Computed values

Compound  Space group  Case  Functional  Surface energy [J/m^2]
ZrVNi4  F-43m  (100) surface  r2SCAN  2.4